First-principles data

Calculations on SiGeN₂O in P2₁, no. 4 with DFT (r2SCAN) yield a bulk modulus of 103 GPa.
With SevenNet-l3i5 (machine-learned potential), we obtain for ScNbC2 in R-3m a bulk modulus of 206 GPa.
With SevenNet-0 (machine-learned potential), we obtain for Mg6Zn3CdO10 in Pm a bulk modulus of 152 GPa.
With PET-MAD-S 1.6 (machine-learned potential), we obtain for W₂MoC₃ in R32, no. 155 a bulk modulus of 307 GPa.
With DFT (LDA), we obtain for Co in Fm3̄m, no. 225 a bulk modulus of 271 GPa. In the lab, Co (Fm-3m) shows a bulk modulus of 187 GPa (fcc).
With SevenNet-l3i5 (machine-learned potential), we obtain for BiGaZnNi in P3m1, no. 156 a bulk modulus of 58 GPa.
Calculations on L12 PtPd₃ in Pm3̄m, no. 221 with PET-OMAD-S (machine-learned potential) yield a bulk modulus of 220 GPa.
With DFT (PBEsol), we obtain for AuCo₃ in Pm3̄m, no. 221 a bulk modulus of 214 GPa.
Calculations on CdZnW2O8 in P2 with DFT (PBEsol) yield a bulk modulus of 139 GPa.
Calculations on TaNb in Pm-3m with DFT (PBEsol) yield a bulk modulus of 195 GPa.
With DFT (LDA), we obtain for ScGeBiTe₄ in R3m, no. 160 a bulk modulus of 44 GPa.
Calculations on CdSiAs2 in R3m with PET-OMat-S (machine-learned potential) yield a bulk modulus of 51 GPa.
With PBE+D3(BJ), we obtain for BiSbTe₃ in P2/m, no. 10 a bulk modulus of 38 GPa.
Calculations on HgNa₂SI in P4/mmm, no. 123 with DFT (PBE) yield a bulk modulus of 21 GPa.
With PET-OMAD-S (machine-learned potential), we obtain for Zn₂Cd₄SeSTe₄ in C2, no. 5 a bulk modulus of 47 GPa.
With DFT (PBEsol), we obtain for Sn₂KAsBr₂ in P6̄m2, no. 187 a bulk modulus of 32 GPa.